First-principles data

With r2SCAN+D3(BJ), we obtain for a two-dimensional (2D) nanosheet of As1 Ca1 Cl1 Zn1 (R-3m, rhombohedral) (layer count 2) an electron affinity (EA) of 3.70 eV.
Calculations on a neutral Ir_Sn center in Ba1 Ga1 Ir2 Sn1 (P4/nmm, tetragonal) (30 atoms per supercell) with PBEsol yield an electronic density of states near the Fermi level (within about 0.4 eV) of 0.545 states/eV per atom.
Calculations on a Zr_Ta center in Al5 Ni2 Ta1 (I4/mmm, tetragonal) (1 in every 5 substituted) with HSE06 yield an electronic density of states near the Fermi level (within about 0.4 eV) of 0.212 states/eV per atom.
With HSE06, we obtain for the (11-20) surface of PtNiF2 (R-3m) (7.0 Å film) (remark: doubtful) a theoretical bandgap of 0.50 eV.